First-principles data

According to SevenNet-0 (machine-learned potential), Ag4Bi3SbO4S4 (space group I4mm, tetragonal) has a formation energy per atom of -0.63 eV atom⁻¹. At the DFT (PBEsol) level, Zr2PtPd3Si4 (space group P-4m2, tetragonal) shows a formation energy per atom of -0.83 eV atom⁻¹. At the WC level, BaMgAg2Ta2O8 (space group P-3, trigonal) (remark: doubtful: it includes the strain energy of another functional's geometry) shows a formation energy per atom of -2.23 eV atom⁻¹. At the HSE06 hybrid DFT level, La3FeGaS7 (space group P6_3, hexagonal) (spins ferromagnetic) (remark: doubtful: it includes the strain energy of another functional's geometry) shows a formation energy per atom of -1.73 eV atom⁻¹. According to r2SCAN meta-GGA, Hg3Zn5S7Se (space group P3m1, trigonal) has a formation energy per atom of -0.63 eV atom⁻¹. At the RPA@r2SCAN level, CaTiN2 (space group I41/amd) shows a formation energy per atom of -1.26 eV atom⁻¹. According to HSE06 hybrid DFT, WTa5Al2 (space group P-4m2, tetragonal) has a formation energy per atom of -0.14 eV atom⁻¹. At the DFT (PBEsol) level, PdNi5 (space group P-62m, hexagonal) shows a formation energy per atom of 0.06 eV atom⁻¹. According to DFT-LDA, RuNi3SiGe (space group P-6m2) has a formation energy per atom of -0.30 eV atom⁻¹. At the r2SCAN meta-GGA level, BaPdSn2 (space group Cmcm) shows a formation energy per atom of -0.75 eV atom⁻¹. According to SevenNet-l3i5 (machine-learned potential), Zr3P4 (space group I-43d) has a formation energy per atom of -1.06 eV atom⁻¹. At the HSE06 hybrid DFT level, Cs4Au2AsP (space group Amm2, orthorhombic) shows a formation energy per atom of -0.51 eV atom⁻¹. At the rev-vdW-DF2 level, Sn2TiS6 (space group P-31m, trigonal) shows a formation energy per atom of -0.75 eV atom⁻¹. At the PET-OMat-S (machine-learned potential) level, Ta4Co5 (space group I4/mmm) shows a formation energy per atom of -0.18 eV atom⁻¹. According to r2SCAN meta-GGA, MnCo8 (space group I4/mmm) has a formation energy per atom of -0.04 eV atom⁻¹. At the HSE06 hybrid DFT level, ordered AlAs0.8Sb0.2 (space group Imm2, orthorhombic) shows a formation energy per atom of -0.55 eV atom⁻¹. At the BEEF-vdW level, Au2AgSn (space group R3m, rhombohedral) shows a formation energy per atom of 0.01 eV atom⁻¹. According to DFT (PBEsol), PbMoF6 (space group Fm-3m, cubic) has a formation energy per atom of -2.39 eV atom⁻¹. At the MACE-MPA-0 (machine-learned potential) level, PdSnSe4 (space group C2/m, monoclinic) (started as P-1) (remark: doubtful: it includes the strain energy of another functional's geometry) shows a formation energy per atom of -0.27 eV atom⁻¹. At the HSE06+D3(BJ) level, ZrSeTe (space group P3m1) (remark: doubtful: it includes the strain energy of another functional's geometry) shows a formation energy per atom of -1.28 eV atom⁻¹. At the DFT (PBEsol) level, PtMo2Se4Te2 (space group P-6m2, hexagonal) (remark: doubtful: it includes the strain energy of another functional's geometry) shows a formation energy per atom of -0.42 eV atom⁻¹. At the r2SCAN+rVV10 level, TaMo3SSe7 (space group Pm, monoclinic) (remark: doubtful: it includes the strain energy of another functional's geometry) shows a formation energy per atom of -0.82 eV atom⁻¹. According to SevenNet-0 (machine-learned potential), Rb2LaYTe4 (space group P2/m, monoclinic) has a formation energy per atom of -1.48 eV atom⁻¹. According to r2SCAN+rVV10, Ti2Au2AlTl (space group P-4m2, tetragonal) has a formation energy per atom of -0.30 eV atom⁻¹. According to DFT (PBEsol), NaTlAs (space group C2/m, monoclinic) has a formation energy per atom of -0.19 eV atom⁻¹. According to DFT (PBEsol), CuIrNi2Al4 (space group Pmm2) has a formation energy per atom of -0.63 eV atom⁻¹. At the DFT-LDA level, BaLa5Te8 (space group I-4, tetragonal) (remark: doubtful: it includes the strain energy of another functional's geometry) shows a formation energy per atom of -1.62 eV atom⁻¹. At the r2SCAN+rVV10 level, In4S2Se3Te (space group Pm) (remark: doubtful: it includes the strain energy of another functional's geometry) shows a formation energy per atom of -0.63 eV atom⁻¹. At the r2SCAN meta-GGA level, PdNiSn4 (space group P4/mmm, tetragonal) shows a formation energy per atom of -0.23 eV atom⁻¹. According to DFT-LDA, ZrGeSeTe3 (space group Cmc2_1, orthorhombic) (remark: doubtful: it includes the strain energy of another functional's geometry) has a formation energy per atom of -0.61 eV atom⁻¹. At the DFT (PBEsol) level, Ta2TiSiC4 (space group P3m1, trigonal) (P3m1 order with 30% unlike pairs) shows a formation energy per atom of -0.03 eV atom⁻¹. According to r2SCAN meta-GGA, Fe3Au8 (space group C2/m, monoclinic) has a formation energy per atom of 0.07 eV atom⁻¹.